| compound | case | theory | remark | adsorption energy before reaction (negative if bound) [eV] | reaction energy (from the separated reactants to the separated products) [eV] |
|---|---|---|---|---|---|
| hydroxylated α-cristobalite SiO2(101) (single silanols, 4.9 OH/nm²) | reaction O-H* + GeF4 → O-GeF3* + HF (first ligand exchange), in-plane supercell area of 1.63 nm² | HSE06-D3(BJ)//r2SCAN+rVV10 with a ωB97M-V cluster correction | not checked against measurements | -0.59 | -0.21 |